At the PBEsol level, BaLaAlO₄ (I4mm) (constrained to the SrLaAlO₄ lattice) shows a theoretical Eg^dir of 2.655 eV.